DFT results

1. B2 Rh3 Sc1 in No. 191, sheared by +1.5% between the [0001] and [1-100] axes: MS-PBEl calculated band gap 0.0 eV
2. HfFeGa5 in P4/mmm, -3.6% uniaxial strain along [100]: r2SCAN density of states within about 0.2 eV of the Fermi level 0.309 states/eV per atom, energy relative to the unstrained cell 13.36 meV/atom, uniaxial stress, positive in tension -7.505 GPa
3. BaCd2F6 in Immm: PET-MAD-S 1.6 (machine-learned potential) shear modulus (Hill average) 21.31 GPa, Young's modulus (Hill average) 59.02 GPa, Poisson's ratio (Hill average) 0.385, longitudinal speed of sound in a polycrystal 4.410 km/s, transverse speed of sound in a polycrystal 1.909 km/s, elastic Debye temperature 260.2 K
4. Ba1 Ca1 O6 Sn2 in No. 44: SevenNet-0+D3(BJ) (machine-learned potential) formation energy -2.3 eV/atom